Computed values

Q: What does r²SCAN+rVV10 give for orthorhombic PtSnO4 (space group Cmmm, No. 65)?
A: The calculated band gap E_g is 0.21 eV.